In2SnS5 (P1), substitutional selenium on the sulfur site (site 2 of 5), 1/20 substitution
functional: HSE06
computed largest eigenvalue gap in the neighborhood of the Fermi level: 2.454 eV
computed energy separation between the highest filled and lowest empty states: 2.454 eV

Fr3TeSe (P-6), neutral selenium monovacancy, periodic cell with 30 atoms
functional: GGA-PBEsol
computed largest eigenvalue gap in the neighborhood of the Fermi level: 1.189 eV
computed energy separation between the highest filled and lowest empty states: 1.189 eV

Cs2Bi2O5 (P1)
functional: DD-r2SCANH
computed largest eigenvalue gap in the neighborhood of the Fermi level: 3.445 eV
computed energy separation between the highest filled and lowest empty states: 3.445 eV

ZnIn2MnO6 (R3)
functional: DD-r2SCANH
computed largest eigenvalue gap in the neighborhood of the Fermi level: 3.555 eV
computed energy separation between the highest filled and lowest empty states: 3.555 eV
largest on-site spin moment: 2.792 μ_B

Zn2SnGeP4 (I-4), Cd substituting for Zn (site 2 of 2), 1 in 10
functional: BEEF-vdW
computed largest eigenvalue gap in the neighborhood of the Fermi level: 1.142 eV
computed energy separation between the highest filled and lowest empty states: 1.142 eV

CuBC4N4 (P-43m), Sb substituting for C, 1 in 16
functional: GGA-PBEsol
computed largest eigenvalue gap in the neighborhood of the Fermi level: 1.156 eV
computed energy separation between the highest filled and lowest empty states: 0.000 eV

LiVF6 (C2/m)
functional: LDA
computed largest eigenvalue gap in the neighborhood of the Fermi level: 3.028 eV
computed energy separation between the highest filled and lowest empty states: 3.028 eV

Cs4HBr3 (Cmmm), neutral H interstitial, 32-atom cell
functional: GGA-PBEsol
computed largest eigenvalue gap in the neighborhood of the Fermi level: 2.114 eV
computed energy separation between the highest filled and lowest empty states: 0.231 eV

ScInMn2O6 (R3)
functional: HISS
remark: doubtful
computed largest eigenvalue gap in the neighborhood of the Fermi level: 1.623 eV

wolframite-type ScTaO4, substitutional platinum on the scandium site, 25% Pt doping
functional: HSE06
computed largest eigenvalue gap in the neighborhood of the Fermi level: 1.413 eV
computed energy separation between the highest filled and lowest empty states: 1.413 eV
net spin magnetisation per cell: 1 μ_B
largest on-site spin moment: 0.591 μ_B

Cd3ZnSTe3 (R3m), neutral Te interstitial, 32-atom cell
functional: PBE0
computed largest eigenvalue gap in the neighborhood of the Fermi level: 2.046 eV
computed energy separation between the highest filled and lowest empty states: 2.046 eV

SrTa2V2O11 (Cm), substitutional zirconium on the tantalum site (site 2 of 2), 1/4 substitution
functional: HISS
remark: doubtful
computed largest eigenvalue gap in the neighborhood of the Fermi level: 3.463 eV